Simulation summary

According to r²SCAN+rVV10, the reaction C4H9S* → C4H8 + SH* at a full inhibitor layer of butanethiol (bound by BuSH → C4H9S* + ½ H2; 5.9 per nm²) on clean molybdenum (110) surface (1.54 nm² cell) has a length of the new H-S bond in the product of 1.39 Å.
According to r²SCAN+rVV10, the reaction C2H5S* → C2H4 + SH* at a full inhibitor layer of ethanethiol (bound by EtSH → C2H5S* + ½ H2; 6.3 per nm²) on clean ruthenium (0001) surface (1.57 nm² cell) has a length of the new H-S bond in the product of 1.36 Å.